Simulation summary

Formula & Space group & Method & Largest longitudinal e [C/m²] & Largest longitudinal d [pC/N] & Largest shear d [pC/N] & Size of hydrostatic d [pC/N] & Largest longitudinal g [mV m/N] & Largest thickness coupling k2 [%] \\
\hline
MgZnSi$_{2}$As$_{4}$ & I$\bar{4}$, #82 & r2SCAN meta-GGA & 0.06 & 0.6 & 1.5 & 0.0 & 6.0 & 0.0 \\
LiGa(SeO$_{3}$)$_{2}$ & I$\bar{4}$2d, #122 & r2SCAN meta-GGA & 0.14 & 3.0 & 9.5 & 0.0 & 46.4 & 0.4 \\
CrTiO$_{3}$ & P1, #1 & r2SCAN+U and HSE06 & 0.90 & 3.9 & 6.8 & 1.9 & 29.3 & 2.0 \\
TaNbO$_{5}$ & Cc, #9 & r2SCAN meta-GGA & 3.47 & 49.8 & 75.7 & 31.2 & 114 & 33.9 \\
Li3TaO4 & Pmn21 & r2SCAN meta-GGA & 1.28 & 43.9 & 45.9 & 14.2 & 350 & 29.6 \\
CdAlBiTe & R3m, #160 & r2SCAN+rVV10 and r2SCAN & 0.10 & 1.7 & 3.0 & 0.9 & 13.8 & 0.1 \\
CsHgBr$_{3}$ & P3$_{1}$21, #152 & r2SCAN+rVV10 and r2SCAN & 0.09 & 8.9 & 19.2 & 0.0 & 76.1 & 0.3 \\
TiMnIrSi & F-43m & r2SCAN meta-GGA & 0.78 & 3.0 & 5.2 & 0.0 & 6.8 & 0.3 \\